Relaxed structures from a DFT study of the etch step (*Ge)(*Si)(*SiH)GeH + H(g) → (*Ge)(*Si)GeH2 + *SiH• (H• breaking the Ge-Si dimer bond, from the Ge side) on Si0.5Ge0.5(100)-(2×1), with one H on each dimer atom

They can include metastable forms, forms that only their symmetry keeps from distorting, and reference structures, such as a clean host or a free molecule. Many lattices were held, and may come from another functional. Learned potentials proposed many of the starting structures, and made any amorphous part.

A slab (28 Ge, 25 H and 28 Si atoms, net moment 1 μB), relaxed in r2SCAN+rVV10 with the first 32 atoms held:
81
Lattice="11.0667 0 0 0 11.0667 0 0 0 25" pbc="T T F"
H 3.598 0.842 6.015
H 9.121 0.841 6.005
H 4.704 1.916 6.021
H 10.257 1.954 6.036
H 0.807 3.582 6.037
H 6.372 3.599 6.016
H 1.93 4.685 6.029
H 7.483 4.721 6.046
H 9.133 6.326 6.044
H 3.584 6.371 6
H 4.724 7.489 6.036
H 10.237 7.505 6.044
H 0.831 9.102 6.049
H 6.342 9.119 6.042
H 1.928 10.234 6.016
H 7.467 10.225 6.018
Ge 2.767 0 6.959
Ge 8.3 0 6.959
Si 0 2.767 6.959
Ge 5.533 2.767 6.959
Ge 2.767 5.533 6.959
Si 8.3 5.533 6.959
Si 0 8.3 6.959
Si 5.533 8.3 6.959
Si 1.383 1.383 8.343
Ge 6.917 1.383 8.343
Si 4.15 4.15 8.343
Ge 9.683 4.15 8.343
Si 1.383 6.917 8.343
Si 6.917 6.917 8.343
Ge 4.15 9.683 8.343
Ge 9.683 9.683 8.343
Si 2.731 2.786 9.673
Si 0.051 5.525 9.706
Ge 5.529 5.539 9.726
Ge 2.756 8.277 9.749
Si 8.279 8.291 9.687
Si 5.535 11.05 9.72
Ge 11.062 0.048 9.767
Ge 8.332 2.743 9.791
Ge 4.09 1.354 11.034
Ge 9.698 6.926 11.035
Si 1.366 4.116 11.095
Si 6.934 4.17 11.064
Si 1.398 9.704 11.065
Ge 6.913 9.662 11.13
Si 9.712 1.403 11.238
Ge 4.16 6.918 11.238
Ge 5.53 2.775 12.367
Si 8.283 5.549 12.364
Ge 0.028 8.371 12.443
Si 2.726 11.013 12.434
Si 0.045 2.786 12.558
Ge 2.717 5.455 12.591
Si 5.572 8.312 12.62
Ge 8.312 11.05 12.612
Si 1.423 1.321 13.84
Si 6.992 6.84 13.848
Ge 6.824 1.435 13.932
Ge 9.635 4.239 13.854
Ge 1.311 6.944 13.95
Si 9.738 9.644 13.935
Si 4.128 9.746 13.851
Ge 4.222 4.075 13.952
Si 4.997 0.452 15.124
Si 6.063 5.081 15.113
Ge 8.793 7.785 15.139
Si 11.062 0.039 15.204
Ge 3.255 2.177 15.157
Ge 7.774 3.323 15.16
Si 10.521 6.046 15.154
Ge 2.849 8.3 15.241
H 10.17 0.969 15.96
H 3.826 7.37 16.011
H 0.81 10.358 16.206
H 5.353 0.048 16.515
H 5.727 5.485 16.508
H 2.842 2.523 16.606
H 8.177 2.985 16.613
H 10.851 5.643 16.551
H 8.355 8.14 16.577

A slab (28 Ge, 25 H and 28 Si atoms, net moment 1 μB), relaxed in r2SCAN+rVV10 with the first 32 atoms held:
81
Lattice="11.0667 0 0 0 11.0667 0 0 0 25" pbc="T T F"
H 3.598 0.842 6.015
H 9.121 0.841 6.006
H 4.704 1.916 6.021
H 10.257 1.954 6.036
H 0.807 3.582 6.037
H 6.372 3.599 6.017
H 1.93 4.685 6.029
H 7.483 4.721 6.046
H 9.133 6.326 6.044
H 3.584 6.371 6
H 4.724 7.488 6.036
H 10.237 7.505 6.044
H 0.831 9.102 6.049
H 6.342 9.119 6.042
H 1.928 10.234 6.017
H 7.467 10.225 6.018
Ge 2.767 0 6.959
Ge 8.3 0 6.959
Si 0 2.767 6.959
Ge 5.533 2.767 6.959
Ge 2.767 5.533 6.959
Si 8.3 5.533 6.959
Si 0 8.3 6.959
Si 5.533 8.3 6.959
Si 1.383 1.383 8.343
Ge 6.917 1.383 8.343
Si 4.15 4.15 8.343
Ge 9.683 4.15 8.343
Si 1.383 6.917 8.343
Si 6.917 6.917 8.343
Ge 4.15 9.683 8.343
Ge 9.683 9.683 8.343
Si 2.729 2.791 9.676
Si 0.048 5.529 9.703
Ge 5.533 5.534 9.728
Ge 2.755 8.277 9.75
Si 8.274 8.293 9.689
Si 5.532 11.053 9.719
Ge 11.061 0.048 9.767
Ge 8.333 2.741 9.794
Ge 4.091 1.359 11.035
Ge 9.693 6.923 11.033
Si 1.366 4.127 11.096
Si 6.936 4.165 11.069
Si 1.396 9.705 11.065
Ge 6.904 9.662 11.131
Si 9.715 1.401 11.244
Ge 4.163 6.917 11.235
Ge 5.531 2.774 12.377
Si 8.283 5.547 12.368
Ge 0.026 8.364 12.438
Si 2.729 11.014 12.431
Si 0.046 2.793 12.557
Ge 2.714 5.463 12.595
Si 5.568 8.314 12.622
Ge 8.308 11.049 12.615
Si 1.431 1.326 13.838
Ge 6.824 1.431 13.941
Ge 9.638 4.239 13.859
Si 6.991 6.839 13.85
Si 9.733 9.63 13.933
Si 4.122 9.74 13.858
Ge 4.219 4.077 13.957
Ge 1.315 6.949 13.95
Si 4.993 0.448 15.13
Si 6.068 5.076 15.117
Ge 8.793 7.78 15.146
Si 0.06 11.036 15.135
Ge 3.255 2.178 15.164
Ge 7.781 3.317 15.165
Si 10.528 6.048 15.158
Ge 2.878 8.267 15.267
H 3.884 7.287 15.903
H 10.462 0.688 16.264
H 2.175 9.008 16.412
H 5.35 0.046 16.521
H 5.737 5.479 16.514
H 2.835 2.523 16.61
H 8.189 2.975 16.617
H 10.856 5.643 16.555
H 8.356 8.142 16.582

A slab (28 Ge, 25 H and 28 Si atoms, net moment 1 μB), relaxed in r2SCAN+rVV10 with the first 32 atoms held:
81
Lattice="11.0667 0 0 0 11.0667 0 0 0 25" pbc="T T F"
H 3.598 0.842 6.015
H 9.121 0.841 6.005
H 4.704 1.916 6.021
H 10.257 1.954 6.036
H 0.807 3.582 6.037
H 6.372 3.599 6.016
H 1.93 4.685 6.029
H 7.483 4.721 6.046
H 9.133 6.326 6.044
H 3.584 6.371 6
H 4.724 7.489 6.036
H 10.237 7.505 6.044
H 0.831 9.102 6.049
H 6.342 9.119 6.042
H 1.928 10.234 6.016
H 7.467 10.225 6.018
Ge 2.767 0 6.959
Ge 8.3 0 6.959
Si 0 2.767 6.959
Ge 5.533 2.767 6.959
Ge 2.767 5.533 6.959
Si 8.3 5.533 6.959
Si 0 8.3 6.959
Si 5.533 8.3 6.959
Si 1.383 1.383 8.343
Ge 6.917 1.383 8.343
Si 4.15 4.15 8.343
Ge 9.683 4.15 8.343
Si 1.383 6.917 8.343
Si 6.917 6.917 8.343
Ge 4.15 9.683 8.343
Ge 9.683 9.683 8.343
Si 2.73 2.788 9.673
Si 0.049 5.527 9.706
Ge 5.527 5.541 9.726
Ge 2.755 8.278 9.749
Si 8.277 8.292 9.687
Si 5.534 11.051 9.72
Ge 11.061 0.049 9.767
Ge 8.33 2.744 9.79
Ge 4.089 1.357 11.033
Ge 9.695 6.926 11.035
Si 1.364 4.118 11.096
Si 6.932 4.171 11.064
Si 1.396 9.706 11.064
Ge 6.911 9.662 11.132
Si 9.711 1.404 11.238
Ge 4.158 6.92 11.239
Ge 5.528 2.778 12.367
Si 8.28 5.551 12.365
Ge 0.024 8.373 12.441
Si 2.724 11.017 12.432
Si 0.043 2.788 12.558
Ge 2.715 5.457 12.592
Si 5.568 8.313 12.623
Ge 8.31 11.052 12.612
Si 1.422 1.322 13.84
Si 6.99 6.842 13.849
Ge 6.822 1.437 13.932
Ge 9.632 4.24 13.855
Ge 1.302 6.946 13.949
Si 9.737 9.646 13.935
Si 4.125 9.753 13.852
Ge 4.22 4.078 13.952
Si 4.995 0.458 15.125
Si 6.06 5.083 15.114
Ge 8.79 7.789 15.14
Si 11.044 0.058 15.204
Ge 3.252 2.181 15.158
Ge 7.771 3.324 15.162
Si 10.516 6.048 15.156
Ge 2.833 8.314 15.237
H 10.129 1.009 15.904
H 3.801 7.392 16.024
H 0.761 10.411 16.252
H 5.353 0.053 16.516
H 5.724 5.488 16.509
H 2.838 2.528 16.606
H 8.177 2.984 16.614
H 10.847 5.645 16.553
H 8.353 8.145 16.578
